| compound | symmetry | case | lab value | method | remark | mean electron effective mass [electron masses] |
|---|---|---|---|---|---|---|
| trigonal SnO2 | P-3m1, No. 164 | ultrathin sheet, 3 monolayers | - | rev-vdW-DF2 | - | 0.28 |
| rhombohedral MgCd4S3Se2 | R3m, No. 160 | - | - | DFT-PBEsol | - | 0.11 |
| monoclinic Hf3TiS5Se3 | Cm, No. 8 | ultrathin sheet, 1L | - | HSE06+D3(BJ) | - | 0.53 |
| rhombohedral Pb2CdSnTe4 | R3m, No. 160 | - | - | DFT-r2SCAN | - | 0.14 |
| monoclinic ScBiSb2Se6 | Cm, No. 8 | ultrathin sheet, 2 monolayers | - | rVV10 | - | 0.23 |
| Hf4ZrS4Se6 | Cm | - | - | r2SCAN+D3(BJ) | doubtful | 0.64 |
| tetragonal Mg2HgZnS4 | I-42m, No. 121 | - | - | WC | - | 0.18 |
| tetragonal ScZrTaO6 | P42nm, No. 102 | - | - | r2SCAN+D3(BJ) | - | 1.48 |
| orthorhombic InSbTe3 | Pnma, No. 62 | ultrathin sheet, 1L | - | r2SCAN+D3(BJ) | - | 0.69 |
| ZnSnO3 | Pnma | - | - | DFT-PBEsol | - | 0.17 |
| Sb2Se3 | P21/c | - | Sb2Se3 (Pnma): electron mass 2.2 m_e | r2SCAN+D3(BJ) | - | 0.37 |
| rhombohedral TlInB2O6 | R-3, No. 148 | - | - | mBJ | - | 0.56 |
| PoHgSe2 | C2/m | sheet, 3 layers | - | HSE06+D3 | - | 0.30 |
| trigonal ZrMoN2 | P31m, No. 157 | - | - | HISS | doubtful | 0.55 |
| rhombohedral CsNaTlBi | R3m, No. 160 | - | - | DFT-HSE06 | - | 0.27 |
| tetragonal SiGeS4 | I41/a, No. 88 | - | - | rev-vdW-DF2 | - | 0.34 |
| monoclinic InSbS | C2/m, No. 12 | ultrathin sheet, 2 monolayers | - | r2SCAN+D3(BJ) | - | 0.23 |
| monoclinic NaGeF2Br | P21/m, No. 11 | - | - | TASK | doubtful | 1.08 |
| Ta2NbVO10 | Pm | - | - | MVS | doubtful | 1.58 |
| monoclinic CsHgFCl2 | P21/m, No. 11 | - | - | DFT-HSE06 | - | 0.54 |
| hexagonal BiTeCl | P63mc, No. 186 | ultrathin sheet, 1L | - | r2SCAN+D3(BJ) | - | 0.16 |
| monoclinic Mg2Ag4SnGeSe8 | C2, No. 5 | - | - | DFT-HSE06 | - | 0.15 |
| monoclinic InSbSe | Cm, No. 8 | - | - | PBEsol+D3(BJ) | - | 0.27 |
| monoclinic Mg6Se4TeS | Cm, No. 8 | - | - | SCAN+rVV10 | - | 0.23 |